PET-OMAD-S (machine-learned potential) predicts that Hg3Zn4Te7 [I-4m2] has a min. optical phonon freq. at Γ (imag. as negative) of 20.56 1/cm, a mean phonon thermal conductivity κph at a temperature of 300 K of 1.508 W/m-K, a 300 K lattice thermal conductivity (LTC) transverse to the c axis of 1.770 W/m-K and an average lattice thermal conductivity of the isotopically pure crystal at 300 K of 1.520 W/m-K.
DFT (r2SCAN) gives Cr2Mn [Cmcm] a min. optical phonon freq. at Γ (imag. as negative) of 138.2 1/cm.
hybrid DFT (HSE06) gives cubic rhenium trioxide [Pm-3m] (3 GPa) a min. optical phonon freq. at Γ (imag. as negative) of 383.3 1/cm.
r²SCAN+rVV10 gives Si2Te [Cmcm] a min. optical phonon freq. at Γ (imag. as negative) of 34.22 1/cm.
DFT (r2SCAN) gives scandium chloride [Pm-3m] a min. optical phonon freq. at Γ (imag. as negative) of 79.96 1/cm, an orientationally averaged electronic relative permittivity εr,∞ of 3.279, a mean long-wavelength refractive index of 1.811 and a refractive index difference ne − no of 0.000.
r²SCAN+D3(BJ) predicts that LuSbI6 [C2] (biaxially strained by -1% in the (001) plane) has a min. optical phonon freq. at Γ (imag. as negative) of 37.41 1/cm.
PET-OMAD-S (machine-learned potential) gives Li2GeMoN4 [I-4] (biaxially strained by +2% in the (001) plane, cell otherwise fixed) a min. optical phonon freq. at Γ (imag. as negative) of 240.9 1/cm.
DFT (PBEsol) predicts that Mg2CaBN3 [P63/mmc] (biaxially strained by -1.5% in the (0001) plane) has a min. optical phonon freq. at Γ (imag. as negative) of 45.78 1/cm.
MACE-MPA-0 (machine-learned potential) gives ZnIn4P4S [R3m] a min. optical phonon freq. at Γ (imag. as negative) of 38.70 1/cm.
DFT (PBEsol) predicts that Ga2Al3P4As [Imm2] (+2.4% biaxial strain in the (010) plane, other dimensions held) has a min. optical phonon freq. at Γ (imag. as negative) of 75.16 1/cm, an orientationally averaged electronic relative permittivity εr,∞ of 9.717 and a mean long-wavelength refractive index of 3.117.
DFT (PBEsol) predicts that BaSrLaRuO6 [R3] (+1.5% uniaxial strain along [11-20]) (remark: not the ground state) has a min. optical phonon freq. at Γ (imag. as negative) of 67.01 1/cm.
DFT (PBEsol) gives Sr2PdSe [R-3m] a min. optical phonon freq. at Γ (imag. as negative) of 84.18 1/cm.
HSE06+D3 gives 1T-tin diselenide (under +1.12% shear between [11-20] and [0001]) a min. optical phonon freq. at Γ (imag. as negative) of 117.9 1/cm.
DFT (PBEsol) gives TiGe [P-6m2] (on the lattice of SnGe) a min. optical phonon freq. at Γ (imag. as negative) of -45.87 1/cm.
DFT (PBEsol) predicts that LaCuHfS4 [Imma] has a min. optical phonon freq. at Γ (imag. as negative) of -27.21 1/cm.
SevenNet-l3i5 (machine-learned potential) predicts that Eu4SSe2Te [Cmmm] has a min. optical phonon freq. at Γ (imag. as negative) of 52.09 1/cm.
DFT (r2SCAN) gives SnHfO4 [Pmmm] a min. optical phonon freq. at Γ (imag. as negative) of 64.48 1/cm.
MACE-MPA-0 (machine-learned potential) predicts that KFeO6Cl [P312] has a min. optical phonon freq. at Γ (imag. as negative) of 82.78 1/cm.
MACE-MPA-0 (machine-learned potential) predicts that ordered Sn0.625Ge0.375 [P1] has a min. optical phonon freq. at Γ (imag. as negative) of 40.30 1/cm.
DFT (r2SCAN) gives ordered In0.25Al0.75Bi [P3m1] (lattice parameters set to InAl3Sb4 values) a min. optical phonon freq. at Γ (imag. as negative) of 14.81 1/cm.
HSE03 predicts that BaPt2Li4 [I4/mmm] has a min. optical phonon freq. at Γ (imag. as negative) of 36.44 1/cm.
vdW-DF3-opt1 predicts that Ta3Tl [P4/mmm] (4.5 GPa) has a min. optical phonon freq. at Γ (imag. as negative) of 111.0 1/cm.
DFT (r2SCAN) predicts that NbVRu [I4mm] has a min. optical phonon freq. at Γ (imag. as negative) of 158.7 1/cm.
PET-OMAD-S (machine-learned potential) gives AgAl3P2Se2 [P-4m2] a min. optical phonon freq. at Γ (imag. as negative) of 45.61 1/cm, a mean phonon thermal conductivity κph at a temperature of 300 K of 3.004 W/m-K, a 300 K lattice thermal conductivity (LTC) transverse to the c axis of 4.039 W/m-K, a κph ∥ c at 300 K of 0.933 W/m-K and an average lattice thermal conductivity of the isotopically pure crystal at 300 K of 3.033 W/m-K.
hybrid DFT (HSE06) predicts that Li5NBr2 [Immm] (under +2.25% shear between [010] and [100]) has a min. optical phonon freq. at Γ (imag. as negative) of 77.78 1/cm.
EAM (force field) gives Ta4Pd [I4/mmm] a min. optical phonon freq. at Γ (imag. as negative) of 81.86 1/cm.
PET-OMat-S (machine-learned potential) predicts that ordered InAs0.25P0.75 [Pm-3m] (-1% uniaxial strain parallel to [110]) has a min. optical phonon freq. at Γ (imag. as negative) of 27.15 1/cm.
DFT (r2SCAN) gives L10 iron platinum [P4/mmm] (+3% uniaxial strain parallel to [100]) a min. optical phonon freq. at Γ (imag. as negative) of 159.3 1/cm.
DFT (PBEsol) gives antiperovskite Mn3PtN [Pm-3m] (remark: not the ground state) a min. optical phonon freq. at Γ (imag. as negative) of 144.2 1/cm.
DFT (r2SCAN) gives zinc metastannate [R32] a min. optical phonon freq. at Γ (imag. as negative) of 96.09 1/cm, a mean phonon thermal conductivity κph at a temperature of 300 K of 6.540 W/m-K, a 300 K lattice thermal conductivity (LTC) transverse to the c axis of 6.131 W/m-K, a κph ∥ c at 300 K of 7.359 W/m-K and an average lattice thermal conductivity of the isotopically pure crystal at 300 K of 6.615 W/m-K.
DFT (r2SCAN) gives MgCd4S2Se3 [R3m] a min. optical phonon freq. at Γ (imag. as negative) of 25.46 1/cm, a mean phonon thermal conductivity κph at a temperature of 300 K of 6.082 W/m-K, a 300 K lattice thermal conductivity (LTC) transverse to the c axis of 6.688 W/m-K and an average lattice thermal conductivity of the isotopically pure crystal at 300 K of 6.217 W/m-K.
DFT (r2SCAN) predicts that CoAl2Si [P63/mmc] has a min. optical phonon freq. at Γ (imag. as negative) of -159.1 1/cm.